Calculated properties

According to r2SCAN meta-GGA, CsV$_3$SbO$_9$ (Pmn2$_1$) has a calculated band gap on the k-point mesh, which may exceed the true gap (0 if below 0.1 eV) of 0.33 eV.
At the DFT (PBE) level, Dy$_4$NiCd (F$\bar{4}$3m) (remark: 4f levels left out) shows a calculated band gap on the k-point mesh, which may exceed the true gap (0 if below 0.1 eV) of 0.00 eV.
According to r2SCAN meta-GGA, NiHfNb$_2$O$_8$ (P2) has a calculated band gap on the k-point mesh, which may exceed the true gap (0 if below 0.1 eV) of 2.36 eV.
According to DFT (PBE), SrCo4B (Pnma) has a calculated band gap on the k-point mesh, which may exceed the true gap (0 if below 0.1 eV) of 0.00 eV.
At the PBE+U level, Mg$_3$MnCr$_8$O$_{16}$ (Cm) shows a calculated band gap on the k-point mesh, which may exceed the true gap (0 if below 0.1 eV) of 2.94 eV.
At the r2SCAN meta-GGA level, Li$_4$Cr$_5$O$_{12}$ (P$\bar{3}$) shows a calculated band gap on the k-point mesh, which may exceed the true gap (0 if below 0.1 eV) of 0.00 eV.
According to DFT (PBE), Ti$_{10}$V$_3$Ge (P6$_3$/mmc) has a calculated band gap on the k-point mesh, which may exceed the true gap (0 if below 0.1 eV) of 0.00 eV.
According to r2SCAN meta-GGA, SrTlCr$_2$F$_{11}$ (I4/m) has a calculated band gap on the k-point mesh, which may exceed the true gap (0 if below 0.1 eV) of 1.47 eV.